| compound | symmetry | system | method | result | expt. |
|---|---|---|---|---|---|
| Cu2ZnSiS4 | Pc | Cd substituting for Cu (site 2 of 2), 1 in 8 | N12 | calculated max. energy gap near EF 1.755 eV; calculated energy gap between occupied and unoccupied states 0.000 eV | undoped Cu2ZnSiS4 (α, orthorhombic): band gap = 3.04 eV |
| BaZnSeS | P2/m, No. 10 | - | HSE06 hybrid DFT | average volume per atom 33.6 A^3/atom | - |
| Ge6Si5C | Pm | neutral Si-on-Ge antisite (site 5 of 6), 72-atom cell, from the pure elements | DFT (PBEsol) | E_f -0.07 eV | - |
| BaMg2S3 | Immm, No. 71 | - | DFT (PBEsol) | directional harmonic mean hole mass ⟨1/mh*⟩⁻¹ 0.488 m₀; GH 32.34 GPa; E_Hill 81.85 GPa; Poisson's ratio (Hill) 0.266; speed of sound (longitudinal, polycrystalline) 5.408 km s⁻¹ | - |